Crystal & Space group & Functional & Remark & E_f [eV/atom] \\
\hline
HfPt2S2Se4 & C2/m & DFT-LDA & - & -0.80 \\
CaAg2Ga & R-3m & r2SCAN-L & - & -0.22 \\
BaPb5Sr2Ta4O18 & P-6 & GGA-PBEsol & - & -2.38 \\
Ti4SnC2Se & P-6m2 & GGA-PBEsol & - & -1.01 \\
CaTi2O5 & Pmmn & r²SCAN & - & -3.39 \\
MgPt2Al & P4/mmm & r2SCAN+rVV10 & - & -1.00 \\
HfAgZn & P-6m2 & PET-OMat-S (machine-learned potential) & - & -0.11 \\
SnGe4Si & P3m1 & r²SCAN & - & 0.06 \\
Mo4Pt & R-3m & HSE & doubtful: it includes the strain energy of another functional's geometry & 0.05 \\
La2NiRhGe6 & Amm2 & GAM & - & -0.50 \\
GeSi3 & C2/m & MACE-MPA-0 (machine-learned potential) & - & 0.00 \\
Ta4AgPd5 & Cmmm & DFT-LDA & doubtful: it includes the strain energy of another functional's geometry & -0.20 \\